First-principles data

Task: estimate the r2SCAN+rVV10 result for the (001) surface plane of PdNi4Cu4 (I4/mmm) (film thickness 3.5 Å).
Answer: net magnetic moment 0.3 μB/atom